DFT results

PBEsol+DMFT predicts that RuPt [P4/mmm] has a largest lasting moment of a d shell in the paramagnet of 0.231 μB, a largest instantaneous moment of a d shell of 1.607 μB and a mass enhancement of the quasiparticles of 1.190.